DFT results

| Formula | Symmetry | Theory | Remark | Formation energy [eV/atom] | observed |
|---|---|---|---|---|---|
| Cs3Ga3Sb2AsH3 | R3 | WC | - | -0.34 | - |
| LiFeO3 | R-3 | HSE06 | - | -1.30 | - |
| WNb₃Si₃Ge | Pm | HSE06 | doubtful: it includes the strain energy of another functional's geometry | -0.27 | - |
| TiRh | Cmcm | HSE06 | - | -0.93 | TiRh (phase not stated): formation enthalpy -143 kJ/mol (calorimetry at 1400 K, high-temperature mixing calorimetry) |